Formula & Symmetry & Case & Theory & MLIP-BTE ⟨κ_lat⟩ at 300 K [W m⁻¹ K⁻¹] & Highest principal lattice thermal conductivity at 300 K from the Peierls–Boltzmann equation with a machine-learned force field [W m⁻¹ K⁻¹] & κ_L along the lowest-κ direction at 300 K (MLIP, BTE) [W m⁻¹ K⁻¹] & Ratio of κ_L along the most conductive direction to that along the least conductive at 300 K (Boltzmann transport, ML interatomic potential) & Directionally averaged lattice thermal conductivity κ_L of the isotopically pure crystal at 300 K from the phonon BTE with an ML potential [W m⁻¹ K⁻¹] & Average phonon linewidth-to-frequency ratio at 300 K from the Boltzmann transport equation with a machine-learned interatomic potential [%] \\
\hline
Ba2ZnBi2 & Ibam & temperature: 300 & Boltzmann equation in PET-MAD, on a structure that the potential relaxed and DFT didn't & 1.02 & 1.21 & 0.87 & 1.39 & 1.03 & 2.6 \\